DFT results

Crystal & Space group & Functional & Result \\
\hline
AuReN2 & P63/mmc & DFT-r2SCAN & calculated density 14.55 g/cm3; energy relative to competing phases 0 meV atom⁻¹; atomisation energy per atom 5.18 eV per atom; electronic density of states at the Fermi level N(E$_F$) 0.14 per eV per atom \\
Sr3Zn2Sc2As2O5 & I4/mmm & DFT-r2SCAN & calculated density 5.13 g/cm3; energy relative to competing phases -13 meV atom⁻¹; atomisation energy per atom 5.14 eV per atom \\
Cs$_3$RbPtTe & Pmc2$_1$, #26 & r2SCAN+rVV10 & calculated density 5.17 g/cm3; atomisation energy per atom 2.61 eV per atom \\
La$_3$RhO$_7$ & Cmcm, #63 & DFT-r2SCAN & calculated density 6.64 g/cm3; energy relative to competing phases 23 meV atom⁻¹; atomisation energy per atom 6.19 eV per atom \\
HfSnO$_3$ & R$\bar{3}$, #148 & DFT-r2SCAN & calculated density 6.36 g/cm3; energy relative to competing phases 119 meV atom⁻¹; atomisation energy per atom 6.35 eV per atom \\
MnFe4Co6Si & Immm & DFT-r2SCAN & calculated density 8.06 g/cm3; energy relative to competing phases 17 meV atom⁻¹; atomisation energy per atom 4.87 eV per atom; electronic density of states at the Fermi level N(E$_F$) 0.20 per eV per atom \\
ordered Mg$_{0.2}$Zn$_{0.8}$O & P2$_1$, #4 & r2SCAN+rVV10 & calculated density 5.18 g/cm3; energy relative to competing phases 24 meV atom⁻¹; atomisation energy per atom 4.17 eV per atom \\
Cd$_{11}$Zn$_{12}$BO$_{23}$N & R3, #146 & B3LYP & calculated density 6.06 g/cm3; energy relative to competing phases 101 meV atom⁻¹ \\
K2PbSnI2Cl4 & P21/c & r2SCAN+rVV10 & calculated density 3.86 g/cm3; energy relative to competing phases 46 meV atom⁻¹; atomisation energy per atom 3.13 eV per atom \\
Li$_5$AlHF$_7$ & P2$_1$3, #198 & DFT-r2SCAN & calculated density 2.44 g/cm3; energy relative to competing phases 31 meV atom⁻¹; atomisation energy per atom 4.42 eV per atom \\
Mn$_3$SnSb$_2$ & P6$_3$/mmc, #194 & DFT-r2SCAN & calculated density 6.81 g/cm3; energy relative to competing phases 12 meV atom⁻¹; atomisation energy per atom 3.16 eV per atom; electronic density of states at the Fermi level N(E$_F$) 0.41 per eV per atom \\
YSc$_8$GaS$_{10}$ & P$\bar{1}$, #2 & DFT-r2SCAN & calculated density 3.43 g/cm3; energy relative to competing phases 44 meV atom⁻¹; atomisation energy per atom 5.50 eV per atom; electronic density of states at the Fermi level N(E$_F$) 0.24 per eV per atom \\
BaFe10Ge5 & P4/m & DFT-r2SCAN & calculated density 7.20 g/cm3; energy relative to competing phases 104 meV atom⁻¹; atomisation energy per atom 4.33 eV per atom; electronic density of states at the Fermi level N(E$_F$) 0.59 per eV per atom \\
Ac$_2$SnO & P3$_1$21, #152 & DFT-r2SCAN & calculated density 7.26 g/cm3; energy relative to competing phases 40 meV atom⁻¹; atomisation energy per atom 5.25 eV per atom \\
GeTe$_2$ & I$\bar{4}$2d, #122 & r2SCAN+rVV10 & calculated density 5.36 g/cm3; energy relative to competing phases 25 meV atom⁻¹; atomisation energy per atom 3.04 eV per atom \\
Nb$_2$Au$_2$Hg$_7$Pb$_5$S$_4$ & P3m1, #156 & DFT-r2SCAN & calculated density 10.47 g/cm3; energy relative to competing phases 87 meV atom⁻¹; atomisation energy per atom 2.80 eV per atom; electronic density of states at the Fermi level N(E$_F$) 0.46 per eV per atom \\